Simulation summary

At the r2SCAN level, an In atom (bonded to 6 O and 1 H; to 6 O without the defect; 2.37 Å from the defect) at interstitial H (charge -1; as H on metal; nearest metals Ga at 1.6 Å, In at 2.4 Å, In at 3.1 Å, In at 3.3 Å and Ga at 3.6 Å) in amorphous In-Ga-O with In:Ga = 3:1 (remark: not checked against measurements; a learned potential made the glass; usually not the lowest form at this charge; includes a lasting rearrangement of the glass; without the cell's charged background, about 0.2 eV higher per unit of positive charge; with the core hole its sign may differ) shows an initial-state In 1s core-level shift (CLS) from the mean In binding energy in the defect-free film of 0.14 eV and an initial-state In 1s core-level binding energy shift relative to the same atom in the defect-free structure of 0.62 eV.
According to r2SCAN, an In atom (with a share of the trapped electrons; neighbours O at 2.12, 2.16, 2.24 and 2.29 Å; nearest metal In at 3.07 Å; 1.69 Å from the defect) at an O vacancy (charge 0; the missing O was bonded to 4 In; nearest metals In at 1.7 Å, In at 1.9 Å, In at 2.3 Å, In at 2.4 Å and Ga at 3.5 Å) in amorphous In-Ga-O with In:Ga = 2:1 (remark: not checked against measurements; a learned potential made the glass; it may ionize in a larger cell; with the core hole its sign may differ) has an initial-state In 1s core-level shift (CLS) from the mean In binding energy in the defect-free film of 0.62 eV and an initial-state In 1s core-level binding energy shift relative to the same atom in the defect-free structure of 0.46 eV.
At the r2SCAN level, an In atom (with a share of the trapped electrons; neighbours O at 2.07, 2.11, 2.26 and 2.28 Å; nearest metal In at 3.14 Å; 1.95 Å from the defect) at an O vacancy (charge 0; the missing O was bonded to 4 In; nearest metals In at 2.0 Å, In at 2.2 Å, In at 2.5 Å, In at 2.5 Å and In at 3.4 Å) in a-In2O3 (remark: not checked against measurements; a learned potential made the glass; it may ionize in a larger cell; with the core hole its sign may differ) shows an initial-state In 1s core-level shift (CLS) from the mean In binding energy in the defect-free film of 0.18 eV and an initial-state In 1s core-level binding energy shift relative to the same atom in the defect-free structure of 0.30 eV.
At the r2SCAN level, an In atom (bonded to 5 O; 2.22 Å from the defect) at an O vacancy holding one H (charge +1; as H on metal; the missing O was bonded to 2 In and 2 Zn; nearest metals Zn at 1.9 Å, Zn at 2.0 Å, In at 2.2 Å, In at 2.4 Å and Ga at 3.3 Å) in amorphous oxide with a metal composition of In:Ga:Zn = 5:1:3 (remark: not checked against measurements; a learned potential made the glass; without the cell's charged background, about 0.2 eV higher per unit of positive charge; with the core hole its sign may differ) shows an initial-state In 1s core-level shift (CLS) from the mean In binding energy in the defect-free film of 0.48 eV and an initial-state In 1s core-level binding energy shift relative to the same atom in the defect-free structure of 0.17 eV.
At the r2SCAN level, an In atom (bonded to 4 O and 1 H; to 5 O without the defect; 1.77 Å from the defect) at an O vacancy with one H 2.7 Å away (charge -1; as H on metal; the missing O was bonded to 1 In and 2 Zn; the metals nearest to the vacant site are Zn at 1.2 Å, Zn at 1.8 Å, In at 2.3 Å, Ga at 2.9 Å and Ga at 2.9 Å) in a-InGaZnO4 (remark: not checked against measurements; a learned potential made the glass; metals trap two of the electrons, and in HSE06 such forms are almost never as stable as charge +1; without the cell's charged background, about 0.2 eV higher per unit of positive charge; with the core hole its sign may differ) shows an initial-state In 1s core-level shift (CLS) from the mean In binding energy in the defect-free film of 0.06 eV and an initial-state In 1s core-level binding energy shift relative to the same atom in the defect-free structure of -0.06 eV.
At the r2SCAN level, an In atom (bonded to 6 O; to 5 O without the defect; 3.65 Å from the defect) at an O vacancy with one H 2.1 Å away (charge -1; as H on metal; the missing O was bonded to 3 Ga; the metals nearest to the vacant site are Ga at 1.7 Å, In at 1.7 Å, Ga at 2.7 Å, Ga at 3.3 Å and Ga at 3.4 Å) in amorphous In-Ga-O with In:Ga = 1:1 (remark: not checked against measurements; a learned potential made the glass; metals trap two of the electrons, and in HSE06 such forms are almost never as stable as charge +1; includes a lasting rearrangement of the glass; without the cell's charged background, about 0.2 eV higher per unit of positive charge; with the core hole its sign may differ) shows an initial-state In 1s core-level shift (CLS) from the mean In binding energy in the defect-free film of -0.18 eV and an initial-state In 1s core-level binding energy shift relative to the same atom in the defect-free structure of -0.33 eV.
According to r2SCAN, an In atom (bonded to 6 O; 3.64 Å from the defect) at interstitial H (charge +1; as a hydroxyl; nearest metals Zn at 2.5 Å, In at 2.8 Å, In at 2.9 Å, In at 2.9 Å and In at 3.0 Å) in amorphous In-Ga-Zn oxide (In:Ga:Zn = 10:1:1) (remark: not checked against measurements; a learned potential made the glass; without the cell's charged background, about 0.2 eV higher per unit of positive charge; with the core hole its sign may differ) has an initial-state In 1s core-level shift (CLS) from the mean In binding energy in the defect-free film of -0.01 eV and an initial-state In 1s core-level binding energy shift relative to the same atom in the defect-free structure of 0.21 eV.
At the r2SCAN level, an In atom (bonded to 5 O; 2.68 Å from the defect) at interstitial H (charge -1; as a hydroxyl; nearest metals Zn at 2.4 Å, Ga at 2.6 Å, In at 2.7 Å, In at 2.8 Å and Ga at 3.0 Å) in amorphous oxide with a metal composition of In:Ga:Zn = 2:3:1 (remark: not checked against measurements; a learned potential made the glass; it may ionize in a larger cell; metals trap two of the electrons, and in HSE06 such forms are almost never as stable as charge +1; without the cell's charged background, about 0.2 eV higher per unit of positive charge; with the core hole its sign may differ) shows an initial-state In 1s core-level shift (CLS) from the mean In binding energy in the defect-free film of -0.28 eV and an initial-state In 1s core-level binding energy shift relative to the same atom in the defect-free structure of 0.02 eV.
At the r2SCAN level, an In atom (bonded to 4 O; 3.88 Å from the defect) at interstitial H (charge -1; as H on metal; nearest metals Ga at 1.5 Å, In at 2.3 Å, Ga at 3.4 Å, Ga at 3.7 Å and Zn at 3.8 Å) in amorphous oxide with a metal composition of In:Ga:Zn = 3:2:1 (remark: not checked against measurements; a learned potential made the glass; usually not the lowest form at this charge; includes a lasting rearrangement of the glass; without the cell's charged background, about 0.2 eV higher per unit of positive charge; with the core hole its sign may differ) shows an initial-state In 1s core-level shift (CLS) from the mean In binding energy in the defect-free film of 0.17 eV and an initial-state In 1s core-level binding energy shift relative to the same atom in the defect-free structure of 0.03 eV.
According to r2SCAN, an In atom (bonded to 6 O; 3.81 Å from the defect) at an O vacancy holding two H (charge 0; as two H on metals; the missing O was bonded to 4 In; nearest metals In at 1.9 Å, In at 2.1 Å, In at 2.4 Å, In at 2.6 Å and In at 3.4 Å) in amorphous In-Zn-O with In:Zn = 2:1 (remark: not checked against measurements; a learned potential made the glass; with the core hole its sign may differ) has an initial-state In 1s core-level shift (CLS) from the mean In binding energy in the defect-free film of -0.03 eV and an initial-state In 1s core-level binding energy shift relative to the same atom in the defect-free structure of -0.05 eV.
According to r2SCAN, an In atom (bonded to 5 O; 3.46 Å from the defect) at interstitial H (charge -1; as H on metal; nearest metals In at 1.8 Å, In at 1.9 Å, In at 3.1 Å, In at 3.3 Å and Ga at 3.4 Å) in amorphous oxide with a metal composition of In:Ga:Zn = 3:1:1 (remark: not checked against measurements; a learned potential made the glass; usually not the lowest form at this charge; without the cell's charged background, about 0.2 eV higher per unit of positive charge; with the core hole its sign may differ) has an initial-state In 1s core-level shift (CLS) from the mean In binding energy in the defect-free film of 0.04 eV and an initial-state In 1s core-level binding energy shift relative to the same atom in the defect-free structure of -0.14 eV.
According to r2SCAN, an In atom (bonded to 6 O; 2.82 Å from the defect) at interstitial H (charge +1; as a hydroxyl; nearest metals Zn at 2.4 Å, Ga at 2.5 Å, In at 2.6 Å, In at 2.8 Å and In at 2.9 Å) in amorphous oxide with a metal composition of In:Ga:Zn = 4:1:1 (remark: not checked against measurements; a learned potential made the glass; without the cell's charged background, about 0.2 eV higher per unit of positive charge; with the core hole its sign may differ) has an initial-state In 1s core-level shift (CLS) from the mean In binding energy in the defect-free film of 0.50 eV and an initial-state In 1s core-level binding energy shift relative to the same atom in the defect-free structure of 0.21 eV.
According to r2SCAN, an In atom (bonded to 6 O; 2.63 Å from the defect) at interstitial H (charge +1; as a hydroxyl; nearest metals Ga at 2.3 Å, In at 2.4 Å, In at 2.6 Å, Ga at 2.7 Å and In at 2.9 Å) in amorphous In-Ga-O with In:Ga = 1:2 (remark: not checked against measurements; a learned potential made the glass; without the cell's charged background, about 0.2 eV higher per unit of positive charge; with the core hole its sign may differ) has an initial-state In 1s core-level shift (CLS) from the mean In binding energy in the defect-free film of -0.47 eV and an initial-state In 1s core-level binding energy shift relative to the same atom in the defect-free structure of 0.24 eV.
According to r2SCAN, an In atom (with a share of the trapped electrons; neighbours O at 2.18, 2.18, 2.20, 2.20 and 2.47 Å; nearest metal In at 2.89 Å; 1.91 Å from the defect) at an O vacancy (charge 0; the missing O was bonded to 2 In and 2 Zn; nearest metals In at 1.6 Å, In at 1.9 Å, Zn at 2.3 Å, Zn at 2.7 Å and Zn at 2.9 Å) in amorphous oxide with a metal composition of In:Ga:Zn = 5:1:6 (remark: not checked against measurements; a learned potential made the glass; with the core hole its sign may differ) has an initial-state In 1s core-level shift (CLS) from the mean In binding energy in the defect-free film of 0.38 eV and an initial-state In 1s core-level binding energy shift relative to the same atom in the defect-free structure of 0.21 eV.
At the r2SCAN level, an In atom (bonded to 6 O; to 5 O without the defect; 3.90 Å from the defect) at an O vacancy holding one H (charge +1; as H on metal; the missing O was bonded to 4 In; nearest metals In at 2.0 Å, In at 2.4 Å, In at 2.4 Å, In at 2.9 Å and In at 3.4 Å) in amorphous In-Zn-O with In:Zn = 5:1 (remark: not checked against measurements; a learned potential made the glass; without the cell's charged background, about 0.2 eV higher per unit of positive charge; with the core hole its sign may differ) shows an initial-state In 1s core-level shift (CLS) from the mean In binding energy in the defect-free film of -0.06 eV and an initial-state In 1s core-level binding energy shift relative to the same atom in the defect-free structure of -0.08 eV.
According to r2SCAN, an In atom (bonded to 4 O; 3.60 Å from the defect) at interstitial H (charge -1; as a hydroxyl; nearest metals Zn at 2.6 Å, Zn at 2.6 Å, In at 2.7 Å, In at 2.7 Å and Zn at 3.0 Å) in amorphous In-Zn-O with In:Zn = 1:1 (remark: not checked against measurements; a learned potential made the glass; it may ionize in a larger cell; metals trap two of the electrons, and in HSE06 such forms are almost never as stable as charge +1; includes a lasting rearrangement of the glass; without the cell's charged background, about 0.2 eV higher per unit of positive charge; with the core hole its sign may differ) has an initial-state In 1s core-level shift (CLS) from the mean In binding energy in the defect-free film of 0.13 eV and an initial-state In 1s core-level binding energy shift relative to the same atom in the defect-free structure of 0.13 eV.